Formula, Space group, Theory, ε_s, measured
monoclinic lutetium chloride (LuCl3), C2/m, r2SCAN+rVV10, 5.4, -
NaCuTe, P63/mmc, r2SCAN+rVV10, 11.5, -
tetragonal Rb2SrTa2O7, I4/mmm, DFT-r2SCAN, 50.9, -
triclinic Lu2Zr3O9, P1, DFT-r2SCAN, 25.9, -
orthorhombic Ca5Ti2As6, Pbam, DFT-r2SCAN, 17.2, -
RbTiF5, Pmma, DFT-r2SCAN, 18.1, -
orthorhombic MgSc2O4, Imma, DFT-r2SCAN, 12.5, -
orthorhombic TlPb2SbTe4, Cmmm, r2SCAN+rVV10, 238.0, -
hexagonal LiYCl2, P63/mmc, r2SCAN+rVV10, 16.5, -
cubic perovskite RbMgF3, Pm-3m, DFT-HSE06, 6.3, -
monoclinic PbCuScS3, P21/m, DFT-r2SCAN, 47.2, -
orthorhombic thallium magnesium chloride (TlMgCl3), Pnma, r2SCAN+rVV10, 16.0, -
triclinic Ca8Si19O40F12, P1, DFT-r2SCAN, 5.1, -
orthorhombic K2NiSe2, Immm, r2SCAN+rVV10, 8.7, -
Zn7BeSi4O16, P2, DFT-r2SCAN, 8.8, -
Ag3SI, R3, DFT-r2SCAN, 14.2, -
CdZnTe2, R3m, r2SCAN+rVV10, 10.6, -
triclinic Li3BiBrCl5, P1, DFT-r2SCAN, 14.8, -
orthorhombic BeBrCl, Cmc21, r2SCAN+rVV10, 4.6, -
rhombohedral BaAl2O(BO3)2, R32, DFT-PBEsol, 6.0, -
monoclinic NaAgY2S4, P2/m, DFT-r2SCAN, 24.4, -
BIBO (bismuth triborate), -, DFT-r2SCAN, 8.6, "static permittivity 13.8 (α, single crystal, 298 K, component eps33, constant stress)"
trigonal SrLa4Ti4O15, P-3c1, DFT-r2SCAN, 74.0, "static permittivity 43.7 (ceramic, microwave frequency)"
monoclinic KCu3Te2, C2/m, DFT-r2SCAN, 14.0, -
tetragonal BeGa2Te4, I-4, r2SCAN+rVV10, 11.2, -
PtSeO3, C2/m, r2SCAN+rVV10, 6.7, -
O-form phosphorus pentoxide, -, DFT-r2SCAN, 4.7, -
monoclinic LiSc(CN2)2, C2/m, DFT-r2SCAN, 13.0, -
half-Heusler VRuSb, -, DFT-r2SCAN, 48.6, -
dolomite-type SrSn(BO3)2, R-3, DFT-r2SCAN, 8.9, -
rhombohedral sodium metavanadate (NaVO3), R-3, DFT-r2SCAN, 19.8, "NaVO3 (C2/c): static permittivity 17 (single crystal, along c)"
α-B2O3, P3121, r2SCAN+rVV10, 5.1, B2O3 (amorphous): static permittivity 3.2 (trace sodium oxide impurity)